Computed values

Crystal	Symmetry	Case	Theory	Remark	Electron band mass [m₀]
InAl₂P₂As	P3m1	-	DFT-LDA	-	0.34
α-vanadium pentoxide	Pmmn	2D sheet, 2 layers	r2SCAN+rVV10	-	2.24
TiGeSi₂N₄O₂	P1	-	r2SCAN meta-GGA	doubtful	2.04
ZrNCl (zirconium nitride chloride)	R3̄m	2D sheet, 1 layer	r2SCAN+D3(BJ)	-	0.54
In₃GaAl₂P₆	P1	-	DFT (PBE)	-	0.11
NaLiMg2F6	Amm2	-	DFT (PBEsol)	-	0.57
Bi₄Sb₂STe₈	C2/m	-	DFT (PBE)	doubtful: the gap is so narrow that the bands may be inverted	0.09
Sc₂InGaO₆	R3	-	r2SCAN meta-GGA	-	0.44